First-principles data

Within hybrid DFT (HSE06), calcite CaCO₃ is found to have a theoretical band gap of 7.13 eV.
Within DFT (r2SCAN), the BaGaAlTe₄(111) surface (space group P4/nbm) (remark: on (111), next to Ga and Te) is found to have an energy barrier for dissociating gaseous H₂ on the surface (r²SCAN) of 1.24 eV, a ΔE‡_diss(H₂*, r²SCAN) of 1.32 eV, a r2SCAN TS energy for H₂ dissociation relative to the gas-phase molecule and clean surface of 1.24 eV and an energy of dissociatively adsorbed H₂ with adjacent fragments, using the r²SCAN functional of 0.79 eV.